Calculated properties

compound; case; theory; remark; (+4/-1) charge transition level above the VBM of amorphous In2O3 [eV]; (-1/-2) charge transition level above the VBM of amorphous In2O3 [eV]
V_In with added H near the a-HfO2/a-In2O3 interface; z = 3.0 Å into amorphous In2O3, with z = 0 at interface 1; r²SCAN; "one site in one model; the glass itself may hold the carrier; includes a wider rearrangement of the stack; the same calculation in HSE06 missed its lab check"; 0.15; 0.64